DFT results

| Crystal | System | Functional | Remark | Energy difference between polarization states (up minus down) [J/m²] |
|---|---|---|---|---|
| a shorted capacitor of polar (Pca21) Hf0.5Zr0.5O2 (001) between W(110) electrodes | 8 cation planes thick, ordered alloy, bcc W strained to fit the film, abrupt single-domain model, polarization counted from cubic fluorite, with V in place of all the outermost cations and 1/2 O added for each outermost cation at its top interface | RPBE on r²SCAN+rVV10 geometries | not checked against measurements; an energy is sensitive to spin | -0.33 |
| orthorhombic (Pca2_1) Hf0.5Zr0.5O2(111) ferroelectric capacitor with Ru(0001) electrodes at zero bias | 6 cation planes thick, ordered alloy, hcp Ru strained to fit the film, abrupt single-domain model, polarization counted from cubic fluorite, with V in place of all the outermost cations and 1/2 O added for each outermost cation at its top interface | spin-polarized r²SCAN+rVV10 on geometries relaxed without spin | not checked against measurements | -0.52 |